First-principles data

Within AM05, PdAuCu2 [R3m] is found to have an average DOS within approximately ±0.2 eV of the Fermi level of 0.395 states/eV per atom and an average electron speed at the Fermi level of 7.487 10⁵ m/s. Within HSE06 hybrid DFT, Nb3B4 [Immm] is found to have an average DOS within approximately ±0.2 eV of the Fermi level of 0.253 states/eV per atom. Within HSE06 hybrid DFT, NiLi [Pm-3m] is found to have an average DOS within approximately ±0.2 eV of the Fermi level of 0.472 states/eV per atom and an average electron speed at the Fermi level of 6.398 10⁵ m/s. Ta2ZrAsP2 [Amm2] was studied in HSE06 hybrid DFT, where its average DOS within approximately ±0.2 eV of the Fermi level equals 0.528 states/eV per atom. Within LAK, InH3 (indigane) [Immm] is found to have an average DOS within approximately ±0.2 eV of the Fermi level of 0.087 states/eV per atom. Within optB88-vdW, LaCd5 [P6/mmm] is found to have an average DOS within approximately ±0.2 eV of the Fermi level of 0.466 states/eV per atom. tetragonal Nb4N3 was studied in WC, where its average DOS within approximately ±0.2 eV of the Fermi level equals 0.400 states/eV per atom. Within HSE06 hybrid DFT, TiRu [Pnma] is found to have an average DOS within approximately ±0.2 eV of the Fermi level of 0.464 states/eV per atom. Sc3Ni2Ga [P4/mmm] was studied in AM05+SOC, where its average DOS within approximately ±0.2 eV of the Fermi level equals 0.676 states/eV per atom. Within HISS+SOC, A15 niobium-germanium [Pm-3n] (+3% [001] uniaxial strain, lateral dimensions fixed) is found to have an average DOS within approximately ±0.2 eV of the Fermi level of 0.772 states/eV per atom. Within BLYP, Zr2WRh [P4/mmm] is found to have an average DOS within approximately ±0.2 eV of the Fermi level of 0.743 states/eV per atom and an average electron speed at the Fermi level of 3.529 10⁵ m/s. Within r2SCAN meta-GGA, Co2HfSi2 [I4/mmm] is found to have an average DOS within approximately ±0.2 eV of the Fermi level of 0.423 states/eV per atom, a polarization-averaged intraband plasma energy of 4.535 eV, an ωp (basal plane) of 3.796 eV, a c-axis unscreened plasma energy of 5.735 eV, a direction-averaged resistivity scaling figure of merit (ρ0λ) of 12.66 10⁻¹⁶ Ω m² and a basal-plane ρλ of 16.74 10⁻¹⁶ Ω m². Mg3Rh3In [R-3m] was studied in HSE06 hybrid DFT, where its average DOS within approximately ±0.2 eV of the Fermi level equals 0.211 states/eV per atom. Within optB88-vdW, B2 nickel monoaluminide [Pm-3m] (under uniaxial strain of -1% in the [110] direction) is found to have an average DOS within approximately ±0.2 eV of the Fermi level of 0.416 states/eV per atom, an average electron speed at the Fermi level of 7.046 10⁵ m/s, an E(ε) − E(0) of 0.776 meV/atom and a longitudinal stress in uniaxial tension (+) or compression (−) of -2.104 GPa. LaCuSb [P63mc] (on the lattice of LaPtSb) was studied in HSE06 hybrid DFT, where its average DOS within approximately ±0.2 eV of the Fermi level equals 0.702 states/eV per atom. MoO2I2 [C2/c] (P = 6 GPa) was studied in r2SCAN+rVV10, where its average DOS within approximately ±0.2 eV of the Fermi level equals 0.121 states/eV per atom. VFeRhPt [Pmmm] was studied in DFT-LDA (remark: doubtful), where its average DOS within approximately ±0.2 eV of the Fermi level equals 0.684 states/eV per atom, its average electron speed at the Fermi level equals 3.170 10⁵ m/s, its spin polarization P close to the Fermi level equals -49.43 % and its maximum atom-resolved spin moment equals 2.386 Bohr magnetons. Within r2SCAN meta-GGA, CdCo3O4 [R-3m] (remark: not the ground state; doubtful: the run may have ended in a false, metastable or unconverged electronic or spin state) is found to have an average DOS within approximately ±0.2 eV of the Fermi level of 0.909 states/eV per atom and a spin polarization P close to the Fermi level of -99.91 %. Within HSE06 hybrid DFT, HfW [Fd-3m] is found to have an average DOS within approximately ±0.2 eV of the Fermi level of 0.799 states/eV per atom and an average electron speed at the Fermi level of 6.492 10⁵ m/s. InTe [Fm-3m] was studied in r2SCAN meta-GGA, where its average DOS within approximately ±0.2 eV of the Fermi level equals 0.480 states/eV per atom and its average electron speed at the Fermi level equals 9.461 10⁵ m/s. Within rVV10, ordered Hf3Te0.5Se1.5 [Amm2] (+1.5% isotropic strain within the (001) plane) is found to have an average DOS within approximately ±0.2 eV of the Fermi level of 0.403 states/eV per atom, an E(ε) − E(0) of 7.167 meV/atom and a mean in-plane stress σ∥ (positive = tensile) of 3.158 GPa. Within r2SCAN meta-GGA, InAl5 [Pmmm] (at the lattice parameters of AgAl5) is found to have an average DOS within approximately ±0.2 eV of the Fermi level of 0.356 states/eV per atom. Within rSCAN, V2MoRu [Fm-3m] is found to have an average DOS within approximately ±0.2 eV of the Fermi level of 0.486 states/eV per atom. Hf6CNO [P312] was studied in r2SCAN+SOC, where its average DOS within approximately ±0.2 eV of the Fermi level equals 0.600 states/eV per atom.